DFT results

[MACE-MPA-0 (machine-learned potential)] BaCO3 [C2/m], (100) surface, 6.7 Å film: surface energy = 0.39 J/m2